crystal & space group & case & method & atomic volume [A^3/atom] \\
\hline
Al$_2$VTi$_3$N$_2$ & P-3m1, #164 & P-3m1 ordering, 0% unlike pairs & r2SCAN & 12.7 \\
In2Al2P3Sb & Cm & - & HSE06 & 24.8 \\
ordered Bi$_2$Se$_{1.5}$Te$_{1.5}$ & R3m, #160 & +2.4% uniaxial strain parallel to [11-20] & HSE06+D3 & 31.8 \\
ordered Hf$_{0.25}$Ti$_{0.75}$O$_2$ & C2/m, #12 & - & PET-OMat-S (machine-learned potential) & 11.2 \\